Calculated properties

Q: What does PBE0-D3(BJ) on r2SCAN+rVV10 geometries give for one triplet O2 molecule in Sc2O3 (amorphous) (lowest-energy site in one cell, centered 1.09 Å from the nearest atom of the pristine glass, shortest contact O–Sc 2.15 Å) (remark: not checked against measurements; a learned potential made the glass; bonds of the glass change; the search can miss sites where the gas takes an electron or reacts; the gas is partly an ion, which semilocal DFT favours; some of the gas's spin passes to the glass)?
A: The solution energy (from the free gas, negative if bound) is 2.15 eV.

Q: What does RPBE on r2SCAN geometries give for a lithium dopant on a silicon site in cubic trimolybdenum silicide in Pm-3n, No. 223 (rich limits from the elemental reference phases or the onset of spontaneous vacancy formation, neglecting secondary compound phases) (remark: not checked against measurements)?
A: The solution energy (Mo-rich, Li from bulk Li) is 0.74 eV and the solution energy (Si-rich, Li from bulk Li) is 1.96 eV.

Q: What does r2SCAN give for a hafnium dopant on a tantalum site in hexagonal tantalum nitride (Ta5N6) in P6_3/mcm, No. 193 (lowest-energy inequivalent site) (remark: not checked against measurements; the ideal crystal is unstable in this method)?
A: The solution energy (against bulk Hf and bulk Ta) is -1.97 eV.

Task: estimate the RPBE on r2SCAN geometries result for a sodium dopant on an aluminum site in cubic Os-Al compound OsAl in Pm-3m, No. 221 (remark: not checked against measurements).
Answer: solution energy (against bulk Na and bulk Al) 4.72 eV

Task: estimate the PBEsol on r2SCAN geometries result for Os on Mo's site in Mo in Im-3m (remark: not checked against measurements).
Answer: solution energy (against bulk Os) 0.56 eV

Task: estimate the HSE06 on r2SCAN geometries result for an V atom inserted into amorphous Si3N4 (charge +4, Fermi level at the gap centre, ⟨lowest-energy site⟩ averaged over the simulation cells) (remark: not checked against measurements; a learned potential made the glass; charge or spin leaves the guest in some cells; the guest binds to a flaw of the glass in some cells).
Answer: solution energy (against a free V atom) 0.01 eV

Q: What does optB86b-vdW on r2SCAN geometries give for a sodium dopant on a vanadium site in trigonal divanadium nitride in P-31m, No. 162 (remark: not checked against measurements)?
A: The solution energy (against bulk Na and bulk V) is 3.48 eV.

Q: What does r2SCAN give for Ru on Ti's site in TiSi in Pnma (rich limits set by the pure elements or spontaneous vacancies, ignoring other compounds) (remark: not checked against measurements)?
A: The solution energy (Ti-rich, Ru from bulk Ru) is 1.54 eV and the solution energy (Si-rich, Ru from bulk Ru) is -0.07 eV.

Q: What does optB86b-vdW on r2SCAN geometries give for a zinc dopant on a nitrogen site in hexagonal vanadium mononitride in P-6m2, No. 187 (remark: not checked against measurements; a structure wasn't relaxed in its final electronic state)?
A: The solution energy (against bulk Zn and N2) is 9.27 eV.

Task: estimate the PBEsol on r2SCAN geometries result for a bismuth dopant on a palladium site in hexagonal dipalladium silicide in P-62m, No. 189 (lowest-energy inequivalent site) (remark: not checked against measurements).
Answer: solution energy (against bulk Bi and bulk Pd) 2.49 eV

Q: What does HSE06 on r2SCAN geometries give for an extra Cr atom in amorphous InGaZnO4 (charge +4, Fermi level at mid-gap, mean over cells' lowest sites) (remark: not checked against measurements; a learned potential made the glass)?
A: The solution energy (against a free Cr atom) is -7.41 eV.

Q: What does r2SCAN+rVV10 on r2SCAN geometries give for an Ag atom inserted into amorphous Al3O3N (charge state 0, averaged over the lowest-energy site in each cell) (remark: not checked against measurements; a learned potential made the glass)?
A: The solution energy (against bulk Ag) is 2.82 eV and the solution energy (against a free Ag atom) is -0.35 eV.